RPBE//rev-vdW-DF2 predicts that the breakdown of adsorbed Al(N(CH₃)₂)2F into surface-bound Al(N(CH₃)₂)F and N(CH₃)₂ fragments on the aluminum-terminated (110) face of Al₃Ti (remark: this method puts whole depositions too far uphill) has a reaction energy (each species adsorbed separately) of 0.01 eV. HSE06 on r²SCAN geometries gives a Ga atom (bonded to 4 O; 2.92 Å from the defect) at interstitial H (charge -1; as H on metal; nearest metals In at 1.8 Å, In at 2.1 Å, Ga at 2.9 Å, In at 3.0 Å and Ga at 3.4 Å) in amorphous In-Ga-Zn-O (In:Ga:Zn = 2:3:1) (remark: such values missed their lab check; a learned potential made the glass; usually not the lowest form at this charge) a quadrupole coupling C_Q of ⁷¹Ga of 12.8 MHz. ωB97M-V//r²SCAN+rVV10 gives the reaction O-H* + Ti(NMe2)4 → O-Ti(NMe2)3* + HNMe2 (Ti(NMe2)4 = tetrakis(dimethylamido)titanium) on OH-terminated amorphous HfO₂ (6.7 OH nm⁻²) (1.19 nm² surface unit cell) (remark: r2SCAN+rVV10 missed its lab check on barriers; one patch of a glass that a learned potential made; other bonds change too) a transition-state energy (relative to the separated reactants) of -1.48 eV. optB88-vdW//rev-vdW-DF2 gives the dissociation of Mo(NH)(OH)Cl₂* into Mo(NH)Cl₂* and OH* on Mo/N-terminated β-Mo₂N(001) (remark: the same calculation in rev-vdW-DF2 missed its lab check; the program warned about an electronic state) an activation barrier from the adsorbed reactant of 1.15 eV. a collision-limit estimate on ωB97M(2)//PBE0-D3(BJ) predicts that the gas-phase reaction TaBr2 → TaBr + Br (remark: not checked against measurements; a ground state's spin is unsure; spin-orbit coupling is treated only roughly) has a log10 of an upper bound on the high-pressure rate constant in s⁻¹ (200 °C) of -35.6, a log10 of an upper bound on the high-pressure rate constant in s⁻¹ (300 °C) of -26.6 and a log10 of an upper bound on the high-pressure rate constant in s⁻¹ (400 °C) of -20.2. RPBE gives a C_Si center in HfSi₂ in Cmcm (4c Si position, closest atom Si at 2.39 Å) (remark: not checked against measurements) a formation energy relative to that of C's most stable site (extreme Hf-rich limit, where a native defect costs no energy) of 0.00 eV, a formation energy relative to that of C's most stable site (extreme Si-rich limit, where a native defect costs no energy) of 0.94 eV and a formation energy relative to that of C's most stable site (chemical potentials midway between their two extremes) of 0.00 eV. transition-state theory with Eckart tunneling on PW6B95-D3(BJ)//ωB97X-D3(BJ) predicts that the gas-phase reaction C6H5NH2 + Si(NH2)(OSiH3)3 → NH3 + Si(OSiH3)3(NHC6H5) (second reactant: a molecular model of an amino group on oxide; surface modeled: silicon oxynitride) (remark: not checked against measurements) has a log10 of the rate constant in cm³ molecule⁻¹ s⁻¹ (100 °C, high-pressure limit) of -33.2, a log10 of the rate constant in cm³ molecule⁻¹ s⁻¹ (200 °C, high-pressure limit) of -30.1, a log10 of the rate constant in cm³ molecule⁻¹ s⁻¹ (300 °C, high-pressure limit) of -28.0 and a log10 of the rate constant in cm³ molecule⁻¹ s⁻¹ (400 °C, high-pressure limit) of -26.4. ωB97X-D3(BJ) predicts that gaseous MoEt⁻ (quintet, anion of: ethylmolybdenum) has a Hirshfeld charge on the Mo atom of -0.56 e, a Hirshfeld charge on the ethyl ligand of -0.44 e, a Hirshfeld spin population on the Mo atom of 3.91 and a Hirshfeld spin population on the ethyl ligand of 0.09. LAK ΔSCF on r²SCAN geometries gives an In atom (with a share of the trapped electrons; neighbours O at 2.13, 2.16 and 2.18 Å; nearest metal In at 2.80 Å; 3.43 Å from the defect) at interstitial H (charge -1; as a hydroxyl; nearest metals Zn at 2.2 Å, Ga at 2.4 Å, Ga at 2.6 Å, In at 2.7 Å and Ga at 3.1 Å) in amorphous InGaZnO4 (remark: not checked against measurements; a learned potential made the glass; the structure isn't a minimum in HSE06; metals trap two of the electrons, and in HSE06 such forms are almost never as stable as charge +1; includes a lasting rearrangement of the glass; without the cell's charged background, about 0.2 eV higher per unit of positive charge) a core-level In 3d binding-energy shift (relative to its element's mean in the defect-free film) of 0.06 eV. B3LYP-D4/C-PCM with 12 explicit outer waters predicts that the dication [Co(NH₃)₂(H₂O)₄]²⁺ in water (octahedrally coordinated, quartet spin state) has a mean bond length from Co to ammonia of 2.139 Å, a mean bond length from Co to water of 2.176 Å, a number of hydrogen bonds donated to the outer waters of 10 and a number of hydrogen bonds accepted from the outer waters of 3. HSE06 ΔSCF on r²SCAN geometries predicts that the (Al_Si–C_Si) defect complex in β-Si₃N₄ in P6₃/m (charge -1, atom: N with 1 C at 1.45 Å, 1 Si at 1.73 Å and 1 Al at 1.86 Å, 1.4 Å from the defect) (remark: such values missed their lab check) has a core-level N 1s binding-energy shift (relative to the same site in the perfect crystal) of -0.66 eV and a core-level N 1s binding-energy shift (relative to the mean over N's sites in the perfect crystal) of -0.97 eV. r²SCAN+rVV10 gives a freestanding Hf₀.₅Zr₀.₅O₂ membrane with (111) faces and 2 cation layers, derived from the polar oIII polymorph (Pca2_1) (polar c axis, alternating Hf/Zr planes, 1 × (F⁻ added to the positive face, O → F on the negative face) per 45 Å² surface cell) (remark: not checked against measurements) a polar displacement in the film's middle as a share of the bulk's (along the bulk's direction) of 91 %, a polar displacement of the cations relative to the anions in the film's middle (in-plane magnitude) of 0.204 Å and a polar displacement of the cations relative to the anions in the film's middle (toward the positive face) of 0.169 Å. PBEsol ΔSCF on r²SCAN+rVV10 geometries predicts that an F atom (bonded to Ru of the surface) of reacted NF3 (split into FN (on Ru) and 2 × F (on Ru)) on Ru(0001)-(2×2) with 0.25 ML of O in hcp sites (coverage = 0.99/nm2) (remark: not checked against measurements; other products may be lower) has a core-level F 1s binding-energy shift (relative to F bonded to N in gaseous NF3, after adding the adsorbate-free surface's work function) of -7.33 eV. LAK on r²SCAN geometries gives an In atom (bonded to 4 O and 1 H; to 4 O without the defect; 1.97 Å from the defect) at interstitial H (charge -1; as H on metal; nearest metals Zn at 1.7 Å, In at 2.0 Å, Zn at 2.5 Å, Ga at 3.1 Å and Zn at 3.1 Å) in amorphous In-Ga-Zn oxide (In:Ga:Zn = 1:1:2) (remark: such values missed their lab check, which had only other elements; a learned potential made the glass; usually not the lowest form at this charge; the sign means little, as η is near 1) a quadrupole coupling C_Q of ¹¹⁵In of 204 MHz. ωB97M-V without VV10//ωB97X-D3(BJ) predicts that gaseous AuI (name: gold monoiodide) has a dipole moment of 3.43 D. ωB97M-V/SMD//B3LYP-D4 gives the intermediate in the aqueous cleavage of the Si-N bond of Si(OSi(OH)3)(OH)2-NHSiH3 (a cluster model of nitride with silica on it) by HF (3 further explicit waters, etchant at 1 mol/L, associative path; at this point: adduct) a Si-N Wiberg bond order (bond to the leaving group) of 0.42, an intrinsic atomic orbital charge on the central Si of 1.90 e, an intrinsic atomic orbital charge on the leaving N of -0.94 e and a Si-F Wiberg bond order (new bond) of 0.49.